Simulation summary

When gaseous As(NHMe)3 (name: tris(methylamino)arsine) is calculated with ωB97M-V//ωB97X-D3(BJ), the N 2p weight in the hole orbital created by vertical ionization is 60 %, the As 4p weight in the hole orbital created by vertical ionization is 18 %, the H 1s weight in the hole orbital created by vertical ionization is 8 %, the As 4s weight in the hole orbital created by vertical ionization is 7 % and the RMS radius of the orbital vacated by vertical ionization is 1.9 Å.